Computed values

| Crystal | Space group | Theory | Remark | Enthalpy of mixing ΔH_mix with respect to pure Fm3̄m lead and Fm3̄m silver [meV/atom] |
|---|---|---|---|---|
| AgPb | P4/mmm | PW91 | doubtful: it includes the strain energy of another functional's geometry | 98.07 |